Computed values

strontium lead titanium oxide SrPbTi2O6 (space group #12), neutral O vacancy (site 6 of 6), 40 atoms per supercell
functional: HISS
calculated width of the largest electronic gap close to EF: 2.203 eV
calculated energy of the lowest unoccupied state relative to the highest occupied state: 1.981 eV
measured: Pb0.5Sr0.5TiO3 (alloy): optical gap = 3.55 eV (film)

TiAl2 intermetallic (space group #59), (010) surface, slab thickness = 9.4 Å
functional: LDA
mean density of states in a window of roughly ±0.2 eV centred on EF: 0.833 states/eV per atom

Mg3Cd2BeS3Te3 (space group #8)
functional: HSE06
median energy of optical excitations: 6.348 eV

LaPdCuGa intermetallic (space group #160)
functional: AM05
remark: doubtful: it includes the strain energy of another functional's geometry
enthalpy of formation: -0.53 eV per atom